Task: estimate the rev-vdW-DF2 result for the band of the bend of OH bonded to Si (mixed with the motion of the slab's own bonds; one mode per cell) at the reacting site before the step O-HfCl3* + H → O-HfCl2* + HCl (earlier: HfCl4 binds at O-H and loses Cl as HCl) on α-cristobalite SiO2(101) with 4.9 single silanols per nm² (1.6 nm² cell) (remark: such values missed their lab check in r2SCAN+rVV10; less sure, as it couples to atoms that were held).
Answer: harmonic wavenumber 843 cm⁻¹